DFT results

[PBEsol ΔSCF on r²SCAN+rVV10 geometries] hydroxylated monoclinic HfO2(-111), with 2.3 terminal OH, 2.3 bridging OH and 2.3 H2O per nm² (remark: its lab check passed, but had no case like this; its calibration, in a metal, may not carry over): core-level Hf 4f7/2 binding energy (interior line, about 5 Å deep, from the vacuum level, calibrated to one measured line) = 20.50 eV